DFT results

## CrRh10V [Cm]
GAM results
remark: doubtful: it includes the strain energy of another functional's geometry
energy of mixing from CrRh5 and VRh5 in the P-62m structure: -1.669 meV/atom